First-principles data

Within RPBE, MnP-type rhodium monosilicide (remark: not checked against measurements) is found to have a product ρλ of resistivity and mean free path (constant mean free path, along a) of 108 ×10⁻¹⁶ Ω m², a product ρλ of resistivity and mean free path (constant mean free path, along b) of 16.5 ×10⁻¹⁶ Ω m², a product ρλ of resistivity and mean free path (constant mean free path, along c) of 32.0 ×10⁻¹⁶ Ω m² and a product ρλ of resistivity and mean free path (constant mean free path, averaged over directions) of 29.7 ×10⁻¹⁶ Ω m². the reactant complex of the gas-phase reaction WCl5 + SiH3NHSiH3 → W(N(SiH3)2)Cl4 + HCl (doublet; second reactant: a molecular model of an imide bridge; surface modeled: silicon nitride) was studied in ωB97X-D3(BJ), where its W-Cl distance (bond that the reaction breaks) equals 2.29 Å, its W-Cl Mayer bond order (bond that the reaction breaks) equals 1.11, its H-N distance (bond that the reaction breaks) equals 1.02 Å, its H-N Mayer bond order (bond that the reaction breaks) equals 0.88, its W-N distance (bond that the reaction forms) equals 2.27 Å and its W-N Mayer bond order (bond that the reaction forms) equals 0.43.